Calculated properties

Within PET-OMAD-S (machine-learned potential), ordered Ge0.125Si0.875 in Cmm2 (remark: without LO-TO splitting) is found to have a highest phonon wavenumber at q = 0 (without LO–TO splitting) of 505 1/cm.
Within PET-OMat-S (machine-learned potential), Cr6C5 in C2/m (remark: without LO-TO splitting) is found to have a highest phonon wavenumber at q = 0 (without LO–TO splitting) of 850 1/cm.